| formula | space group | theory | density of states at the Fermi energy including spin-orbit interaction [per eV per atom] |
|---|---|---|---|
| In3Ga2Sn3 | Immm | r²SCAN | 0.48 |
| Sr2Rh3PtGe4 | P-4m2 | r²SCAN | 0.67 |